DFT results

Cu adatom on Cu(111), ε_biax = +1.5% was studied in r2SCAN+rVV10, where its shortest interatomic distance to Cu at the top of the lowest hopping barrier equals 2.29 Å, its adatom height at the transition state of the easiest hop, relative to the clean surface's outermost atom equals 1.78 Å, its atoms-in-molecules (AIM) charge at the saddle point of the minimum-barrier hop equals 0.03 e and its absolute Hirshfeld spin moment of the adatom at the saddle point of the easiest hop equals 0.00 Bohr magnetons.